{"compound": "a-InGaZnO4 at a low density of 5.24 g/cm³", "system": "O atom (bonded to 1 In and 2 Zn; 3.30 Å from the defect) at interstitial H (charge +1; as a hydroxyl; nearest metals Zn at 2.4 Å, In at 2.5 Å, In at 2.7 Å, In at 2.7 Å and Zn at 3.6 Å)", "method": "HSE06 on r²SCAN geometries", "remark": "such values missed their lab check; a learned potential made the glass", "¹⁷O C_Q [MHz]": 5.37}